First-principles data

an excess K atom in non-crystalline MgSiO3 (charge +1, Fermi level at mid-gap, mean over cells' lowest sites) was studied in PBEsol on r²SCAN geometries (remark: not checked against measurements; a learned potential made the glass; the glass settled further in some cells), where its formation energy in the K-rich limit (bulk K reference) equals -2.25 eV and its solution energy relative to an isolated K atom equals -3.18 eV.
adsorbed XeF2 on the Si0.5Ge0.5(100)-2×1 surface with singly H-terminated dimers (one H per dimer atom) (coverage 0.82 per nm², intact) was studied in RPBE-D3//r²SCAN+rVV10 (remark: not checked against measurements; one random arrangement of the alloy; at best metastable, as a reacted form is lower in r2SCAN+rVV10), where its E_slab+ads − E_slab − E_ads,free equals -0.25 eV.
an isolated pair of neutral B and Zn atoms (lowest electronic state found, spin-unrestricted) was studied in scalar-relativistic r²SCAN, where its ⟨S²⟩(R = 0.35 Å) equals 0.76, its ⟨S²⟩(R = 0.4 Å) equals 0.76, its ⟨S²⟩(R = 0.45 Å) equals 0.76, its ⟨S²⟩(R = 0.5 Å) equals 0.76, its ⟨S²⟩(R = 0.6 Å) equals 3.75 and its ⟨S²⟩(R = 0.7 Å) equals 3.75.
An O atom (bonded to 2 In, 1 Ga and 1 Zn; 2.97 Å from the defect) at an O vacancy holding two H (charge +2; as one H on metal and a hydroxyl; the missing O was bonded to 1 In and 3 Zn; nearest metals Zn at 1.8 Å, In at 2.0 Å, Zn at 2.4 Å, Zn at 2.4 Å and In at 3.6 Å) in amorphous In-Ga-Zn-O (In:Ga:Zn = 5:1:6) was studied in r2SCAN (remark: such values missed their lab check; a learned potential made the glass; includes a lasting rearrangement of the glass), where its NQCC C_Q for ¹⁷O equals -1.75 MHz and its quadrupolar asymmetry parameter ηQ equals 0.89.
Within r2SCAN, a Ga atom (bonded to 4 O; 2.81 Å from the defect) at interstitial H (charge +1; as a hydroxyl; nearest metals Ga at 2.4 Å, In at 2.7 Å, Ga at 2.8 Å, Zn at 2.9 Å and Ga at 2.9 Å) in low-density non-crystalline InGaZnO4 (mass density 5.53 g/cm³) (remark: such values missed their lab check; a learned potential made the glass) is found to have a C_Q (e²qQ/h) of ⁷¹Ga of -11.8 MHz and a quadrupolar asymmetry parameter ηQ of 0.69.
Within LAK, Heusler Ni2NbAl (r2SCAN structure) (remark: the lattice has imaginary phonons at 295 K in one or more functionals) is found to have a ballistic-limit conductance per cross-sectional area, current crossing the (001) plane of 0.565 ×10¹⁵ S/m², a ballistic-limit conductance per cross-sectional area, current crossing the (110) plane of 0.594 ×10¹⁵ S/m² and a ballistic-limit conductance per cross-sectional area, current crossing the (111) plane of 0.621 ×10¹⁵ S/m².
Within ωB97M-V//ωB97X-D3(BJ), the gas-phase dissociation NiF(dmamp)⁻ → Ni(dmamp) + F⁻ (dmamp: 1-dimethylamino-2-methyl-2-propoxo) (remark: not checked against measurements) is found to have an energy of dissociation at 0 K of 2.78 eV.
Within ωB97M-V//ωB97X-D3(BJ), the gas-phase dissociative ionization e⁻ + SiF4(py) → SiF3(py)⁺ + F + 2 e⁻ (py: pyridine) (remark: not checked against measurements) is found to have a minimum energy thermochemically required for the reaction at 0 K of 11.46 eV.
Within r2SCAN, interstitial N paired with Mn substituting for Cu in Cu (Fm-3m) (108-site supercell, 3.09 Å apart, sharing 3 host neighbours, N beside 6 Cu) is found to have a relaxation volume difference ΔΩ_rel (pair minus sum of isolated defects) of -0.2 Å^3, a largest displacement among the host lattice atoms of 0.15 Å, a Mn Bader charge of 0.74 e, a closest Mn-Cu contact of 2.54 Å, a Mn off-site displacement of 0.03 Å and a N Bader charge of -1.21 e.
A Cl atom (bonded to Si of the surface; Cl-surface Si 2.18 Å) of reacted GeCl4 (split into Cl3Ge (on Ni and Si) and Cl (on Si)) on bare NiSi(010), in the setting Pnma, whose b is the shortest axis (coverage 0.89 per nm²) was studied in PBEsol ΔSCF on r²SCAN+rVV10 geometries (remark: not checked against measurements; the thin slab distorts; the surface is metastable, as it has a lower form; other products may be lower), where its Cl 2p3/2 XPS chemical shift referenced to Cl bonded to Ge in the free GeCl4 molecule after addition of the adsorbate-free surface's work function equals -2.72 eV.
The reaction [C5H7O2]* + MoF6 → F* + [C5H7O2]MoF5* at a full inhibitor layer of acetylacetone (enol) (bound by Hacac → C5H7O2* + ½ H2; 3.4 per nm²) on clean TiN(100) surface (1.78 nm² cell) was studied in optB88-vdW//r²SCAN+rVV10 (remark: not checked against measurements; from a constrained structure, not a true saddle; its electronic state is in doubt), where its energy of the transition state with respect to the separated reactants equals 1.15 eV.
gaseous HfCp2Cl2 (10 Pa in 100 Pa of N2) was studied in unimolecular rate theory on ωB97M-V//PBE0-D3(BJ) (remark: this method missed its lab check on main-group rates), where its log₁₀ k_uni,tot (s⁻¹), upper bound for one-step decomposition at T = 100 °C equals -33.1, its log₁₀ k_uni,tot (s⁻¹), upper bound for one-step decomposition at T = 200 °C equals -21.7, its log₁₀ k_uni,tot (s⁻¹), upper bound for one-step decomposition at T = 300 °C equals -14.3, its log₁₀ k_uni,tot (s⁻¹), upper bound for one-step decomposition at T = 400 °C equals -9.1 and its lower bound on decomposition temperature T_dec, defined by a total one-step unimolecular rate of 0.01 s⁻¹ equals 615 °C.
Nb–F bond cleavage in adsorbed NbF, leaving Nb* and F*, on NbSi2(10-12) with Si termination was studied in r²SCAN+rVV10//rev-vdW-DF2 (remark: this method puts whole depositions too far uphill; the surface itself rearranges), where its reaction energy with each species adsorbed separately equals 0.60 eV.
Within LDA, wurtzite-structure AlN with 16.7% of its cation sites occupied by Y ((0001) film at +1% biaxial strain, one quasi-random Al40Y8N48 cell, single domain) (remark: not checked against measurements) is found to have a 33 component of the piezoelectric stress tensor e of 2.19 C m⁻², a 31 component of the piezoelectric stress tensor e of -0.75 C m⁻², a 15 component of the piezoelectric stress tensor e of -0.35 C m⁻² and an effective thin-film piezoelectric coefficient e31,f of -1.77 C m⁻².
Within r²SCAN+rVV10//rev-vdW-DF2, CHCHCCHCH(ads) → CHCHC(ads) + C2H2(ads) on PtSi(011) with Si termination, axes b < a < c (remark: not checked against measurements) is found to have a reaction energy with each species adsorbed separately of 1.41 eV.
Within ωB97X-D3(BJ), gaseous InMe(OAc)⁺ (singlet, cation of: (acetato)(methyl)indium) is found to have a Hirshfeld partial charge on indium of 1.00 e, a total Hirshfeld charge of the methyl group of 0.07 e and a Hirshfeld charge on the acetato ligand of -0.07 e.
Within PBEsol, the band of the bend of GeH bonded to Ge and two Si (2 modes per cell) at the reacting site after the step NH3(g) → NH2* + H* (at the two atoms of one dimer (bare Ge and bare Ge)) on otherwise hydrogen-saturated 2×1 silicon (001) surface (2.4 nm² cell) (remark: not checked against measurements; the product may have lower forms) is found to have an IR band intensity per simulation cell (electric field along the surface normal) of 15 km/mol.
An O atom (bonded to 4 In; 3.96 Å from the defect) at interstitial H (charge -1; as a hydroxyl; nearest metals Zn at 2.4 Å, Zn at 2.4 Å, Ga at 2.5 Å, Zn at 2.6 Å and Ga at 2.8 Å) in amorphous In-Ga-Zn-O (In:Ga:Zn = 4:2:3) was studied in r2SCAN (remark: not checked against measurements; a learned potential made the glass; it may ionize in a larger cell; metals trap two of the electrons, and in HSE06 such forms are almost never as stable as charge +1; without the cell's charged background, about 0.2 eV higher per unit of positive charge; with the core hole its sign may differ), where its O 1s XPS binding energy shift (initial-state approximation) referenced to the mean of all O sites in the defect-free film equals 0.18 eV and its change in the atom's initial-state O 1s binding energy on introducing the defect equals -0.18 eV.
wurtzite-structure AlN with 41.7% of its cation sites occupied by Sc ((0001) film at -3% biaxial strain, one quasi-random Al28Sc20N48 cell) was studied in r²SCAN+rVV10, where its Al effective coordination number equals 4.0, its mean bond distance of Al to its bonded neighbours equals 1.894 Å, its Sc effective coordination number equals 4.0, its mean bond distance of Sc to its bonded neighbours equals 2.054 Å, its N effective coordination number equals 3.8 and its mean bond distance of N to its bonded neighbours equals 1.943 Å.
Within r²SCAN with a full core hole, an O atom (neighbours Ga at 1.86 Å (which has 4 O), In at 2.16 Å (6 O), In at 2.17 Å (6 O)) in amorphous In-Ga-Zn oxide (In:Ga:Zn = 1:2:1) (defect-free, quenched sample 3, 1 eV broadening, energy scale calibrated to ZnO's measured peak) (remark: such values missed their lab check; a learned potential made the glass) is found to have an O K-edge onset energy (σ = 0.25 Mb) of 532.07 eV, an E_centroid (O K-edge XAS, 528–548 eV) of 538.46 eV, a position of the 1st of 4 absorption peaks at the O K edge of 533.7 eV, an O K-edge XAS peak position (peak 2 of 4) of 534.9 eV, an E_peak (O K-edge absorption, peak 3 of 4) of 538.6 eV and an O K-edge XANES peak energy (peak 4 of 4) of 544.8 eV.
Within r²SCAN+rVV10, the reaction Mo(NMe2)4 → Mo(NMe2)3* + NMe2* (Mo(NMe2)4 = tetrakis(dimethylamido)molybdenum) at a full inhibitor layer of acetic acid (bound by AcOH → C2H3O2* + ½ H2; 7.4 per nm²), less one molecule per cell, on clean W(110) surface (1.48 nm² cell) (remark: not checked against measurements; from a constrained structure, not a true saddle; the inhibitors move aside, over an unknown barrier) is found to have an energy of the transition state with respect to the separated reactants of 3.70 eV, a barrier height measured from the adsorbed state of 4.16 eV and an inhibitor-induced shift in transition-state energy (inhibited minus uninhibited surface, each at its best site) of 8.51 eV.
A gain peak (mostly the rock of CH3 bonded to N) in the infrared difference spectrum (after less before, reacting groups only, field normal to the surface, 20 cm-1 line width) of the step N-H* + SiMe2(NMe2)2 → N-SiMe2(NMe2)* + HNMe2 on NH2/NH-terminated β-Si3N4(0001) (6.0 NH2 nm⁻², 6.0 NH nm⁻²) (1.5 nm² cell) was studied in r²SCAN+rVV10 (remark: not checked against measurements; the product may have lower forms), where its integrated absorption intensity A gained per cell, as for one IR line of equal height equals 11 km/mol.
Within r²SCAN-D4//ωB97X-D3(BJ), the gas-phase dissociative electron attachment e⁻ + ZnEt(vinyl) → ZnEt + C2H3⁻ (remark: not checked against measurements) is found to have a minimum energy thermochemically required for the reaction at 0 K of 2.69 eV.
Within PBEsol ΔSCF on r²SCAN+rVV10 geometries, a C atom (in C2H6Si; bonded to 3 H and Si; one of 2 alike) of the adsorbed product of the step SiMe3* → SiMe2* + Me* (earlier: SiMe3(NMe2) dissociates at its bond to NMe2) on clean Ir(111) surface (coverage 0.98 per nm²) (remark: not checked against measurements; the product may have lower forms) is found to have a C 1s core-electron binding energy shift (ΔCEBE) from C with 3 H and one Si as bonded neighbours in an isolated DMATMS molecule, adsorbate-free work function added of -0.69 eV.